Formula  Case  Theory  Remark  Result
gas-phase dissociative ionization e⁻ + SnCl2(NEtMe) → SnCl(NEtMe) + Cl⁺ + 2 e⁻  -  r2SCAN-D4//ωB97X-D3(BJ)  not checked against measurements  0 K thermochemical threshold energy 15.49 eV
the reaction AlHBr2* → AlBr2* + H* on Al-terminated Al3Ti(110)  -  harmonic transition-state theory on RPBE//rev-vdW-DF2  -  log₁₀ of the forward rate constant k<sub>f</sub> (s⁻¹) at 200 °C 9.8; log₁₀ of the forward rate constant k<sub>f</sub> (s⁻¹) at 300 °C 10.4; log₁₀ of the forward rate constant k<sub>f</sub> (s⁻¹) at 400 °C 10.9; log10 of the reverse rate coefficient in s⁻¹ per surface site at 300 °C, for unit coverages of the reacting species 10.7; log10 of the reaction probability per gas-surface collision at 300 °C 0.0
amorphous In-Ga oxide (In:Ga = 2:1)  O atom (bonded to 2 In and 1 Ga; 1.58 Å from the defect) at interstitial H (charge +1; as a hydroxyl; nearest metals In at 2.4 Å, In at 2.6 Å, In at 2.7 Å, In at 2.7 Å and Ga at 2.9 Å)  LAK on r2SCAN geometries  such values missed their lab check; a learned potential made the glass  electric quadrupole coupling constant C_Q of the O-17 nucleus -2.61 MHz
Al(CH<sub>3</sub>)ClI adsorbate on Al-terminated γ-TiAl (110)  -  rev-vdW-DF2  some starts fell apart, so it may be short-lived  minimum adsorbate–surface Al–Ti distance 2.79 Å; shortest Al_ads–Al_surf distance 2.91 Å; minimum adsorbate–surface Cl–Al distance 2.33 Å; minimum adsorbate–surface I–Al distance 2.71 Å; length of the Al–C bond in the adsorbed state 1.98 Å; length of the C–H bond in the adsorbed state 1.10 Å
amorphous InGaZnO_x (In/Ga/Zn molar ratio 1/3/2)  O atom (bonded to 1 In and 2 Ga; 2.38 Å from the defect) at an O vacancy holding two H (charge 0; as two H on metals; the missing O was bonded to 2 In and 1 Ga; nearest metals In at 1.8 Å, Ga at 1.8 Å, In at 2.3 Å, Ga at 3.1 Å and Ga at 3.2 Å)  LAK on r2SCAN geometries  such values missed their lab check; a learned potential made the glass  electric quadrupole coupling constant C_Q of the O-17 nucleus 5.32 MHz
bis(N,N'-diisopropylacetamidinato)magnesium adsorbed on α-cristobalite SiO2(101) with 4.9 single silanols per nm²  coverage 0.61 per nm², reacted: MgC16H36N4 (with H2 from the surface, on O), 2 Mg-N bonds opened  rev-vdW-DF2//r2SCAN+rVV10  the same calculation in r2SCAN+rVV10 missed its lab check; other products may be lower  reactive adsorption energy relative to the gas-phase molecule (negative = exothermic) -3.32 eV
amorphous Al2O3 with 7.2 OH per nm²  reaction [C4H11O3Si]* + Mo(CO)6 → [C4H11O3Si]Mo(CO)5* + CO at a full inhibitor layer of butyltrihydroxysilane (bound by Si(nBu)(OH)3 + OH* → SiC4H11O3* + H2O; 3.6 per nm²), less one molecule per cell,, 1.11 nm² cell  rev-vdW-DF2//r2SCAN+rVV10  not checked against measurements; one patch of a glass that a learned potential made; the reference layer relaxed to a lower form; the slab has a lower form  E<sub>TS</sub> relative to the separated reactants 0.86 eV; reaction barrier from the adsorbed state 1.44 eV; reaction energy from the separated reactants to the adsorbed products 0.34 eV; reaction energy from the separated reactants to the separated products 0.51 eV
orthorhombic Pca2_1 HfO<sub>2</sub> with Al and Ti on 12.5% and 6.25% of the cation sites and compensating V_O on 3.12% of the O sites  zero stress, one Hf<sub>26</sub>Al<sub>4</sub>Ti<sub>2</sub>O<sub>62</sub> special quasirandom structure (SQS)  r2SCAN+rVV10  the polar phase is strongly distorted  density 9.338 g cm⁻³; effective infrared-active mode frequency 269 1/cm
Ti(N(CH3)2) adsorbed on Si-terminated TiSi(210) (axes b < c < a)  -  rev-vdW-DF2  -  total net Bader charge summed over the adsorbate atoms 0.44 e; adsorption-induced work function change at a coverage of one adsorbate per 0.97 nm² -0.99 eV; upper end of the adsorbate's harmonic vibrational spectrum 3014 1/cm
gas-phase dissociation Zr(NH2)2(NMe2) → Zr(NH2)(NMe2) + NH2  -  B2GP-PLYP-D3(BJ)//ωB97X-D3(BJ)  not checked against measurements; a ground state's spin is unsure  bond dissociation energy (BDE) at 0 K 4.55 eV
GaAs  antimony replacing arsenic, uncharged defects, concentration 1×10^20 cm^-3  HSE06 (partly with r2SCAN force constants) + T-matrix and Boltzmann transport  the same calculation in r2SCAN missed its lab check  k<sub>L</sub> (T = 300 K, boundary scattering length 20 nm) 6.70 W/m·K; k<sub>L</sub> (T = 300 K, boundary scattering length 100 nm) 14.5 W/m·K; k<sub>L</sub> (T = 300 K, boundary scattering length 1000 nm) 26.8 W/m·K
H-transfer step from adsorbed CH<sub>3</sub>CH<sub>2</sub>I to the Ru(0001) surface, CH<sub>3</sub>CH<sub>2</sub>I* → CH<sub>2</sub>CH<sub>2</sub>I* + H*  -  harmonic transition-state theory on r2SCAN+rVV10//rev-vdW-DF2  the same calculation in rev-vdW-DF2 missed its lab check on barriers; the saddle is mainly another motion than the bond's breaking; a reactant or product has no intact minimum; further bonds break past the saddle  log₁₀ of the forward rate constant k<sub>f</sub> (s⁻¹) at 200 °C 12.3; log₁₀ of the forward rate constant k<sub>f</sub> (s⁻¹) at 300 °C 12.5; log₁₀ of the forward rate constant k<sub>f</sub> (s⁻¹) at 400 °C 12.6; log10 of the reaction probability per gas-surface collision at 300 °C 0.0